Simulation summary

Calculations on HfZrPdPtSi2(010) (Pmc2_1) (15.1-Å-thick slab) with PBEsol yield an E_surf of 2.52 J/m^2.

Calculations on the (11-20) surface of InAl4P2As3 (R3m) (8.0 Å film) with PET-MAD-S 1.6 (machine-learned potential) yield an E_surf of 0.77 J/m^2.